First-principles data

| formula | space group | case | functional | surface formation energy [J m-2] |
|---|---|---|---|---|
| SrMg$_{2}$Ga$_{2}$N$_{4}$ | Cm | (010) surface plane | r2SCAN | 1.67 |
| AgZn$_{2}$AlTe$_{4}$ | I$\bar{4}$2m | (110) surface plane | r2SCAN+rVV10 | 0.44 |
| niobium diarsenide | C2/m | (10$\bar{1}$) surface plane | r2SCAN | 1.06 |
| SrLaNiRuO6 | Pc | (111) surface | r2SCAN | 1.39 |
| Er$_{5}$Ge$_{3}$N | P6$_{3}$/mcm | (10$\bar{1}$2) surface plane | r2SCAN+rVV10 | 1.59 |
| CaPt$_{4}$Ge$_{2}$ | P4$_{2}$/mnm | (221) surface plane | r2SCAN | 1.22 |
| ordered AgI$_{1.5}$Br$_{0.5}$ | P2$_{1}$/m | (10$\bar{1}$) surface plane | r2SCAN+rVV10 | 0.14 |
| Ti$_{4}$AlC$_{3}$ | P6$_{3}$/mmc | (10$\bar{1}$2) surface plane | r2SCAN | 2.35 |